DFT results

Within DFT-HSE06, a V_Hf-V_O pair in monoclinic ordered Hf₀.₅Zr₀.₅O₂ in Pc (polar orthorhombic phase, alternating Hf/Zr (001) layers, charge state -3, S = 1/2, O site coordinated by 2 Hf and 1 Zr (average distance 2.11 Å), approximately C1 symmetry) is found to have a net spin on all the Hf atoms of 0.21 electrons, a net spin on all the O atoms of 0.34 electrons and a net spin on all the Zr atoms of 0.44 electrons.

Within r2SCAN on HSE06 geometries, a vacancy of Hf next to a vacancy of O in HfSiO4 in I41/amd (charge -3, spin 1/2, about Cs symmetry) is found to have a net spin on all the Hf atoms of 0.06 electrons, a net spin on all the O atoms of 0.32 electrons and a net spin on all the Si atoms of 0.62 electrons.

W on Hf's site in monoclinic HfO2 in P21/c (charge -1, spin 3/2, about C1 symmetry) was studied in r2SCAN on HSE06 geometries, where its net spin on all the Hf atoms equals 0.15 electrons, its net spin on all the O atoms equals 0.65 electrons and its net spin on all the W atoms equals 2.20 electrons.